According to r²SCAN+rVV10 with PBEsol's Born charges and ε∞, TiO2:Al (rutile, 2 Al_Ti + 1 V_O in 8 f.u.) (lowest arrangement found, (101) film at +1% biaxial strain, space group P1, the ideal rutile cell's axes, single domain at 0 K and fixed strain) (remark: this method missed its lab check; r2SCAN+rVV10 missed a lab check of how strain shifts anatase's soft mode; undoped rutile TiO2 comes out much too soft) has a polarisation response to a 1 MV/cm field normal to the film, in the more polarisable sense of 5.29 μC/cm2 and an energy-storage density W at 1 MV/cm normal to the film in the softer sense of 2.62 J/cm³.